Calculated properties

Q: What does DFT (r2SCAN) give for Ba4Sn2SO7 (C2/m, No. 12)?
A: The mean atomic volume is 18.3 A^3/atom.

Task: estimate the DFT (r2SCAN) result for Zr2WTi2C5 (R3m, No. 160) (+2% uniaxial strain along [0001]).
Answer: mean atomic volume 11.4 A^3/atom

Q: What does optB88-vdW give for RhCu (Pm-3m)?
A: The mean atomic volume is 13.2 A^3/atom.

Q: What does MACE-MPA-0 (machine-learned potential) give for NbV4Rh5 (P4/mmm, No. 123)?
A: The mean atomic volume is 14.2 A^3/atom.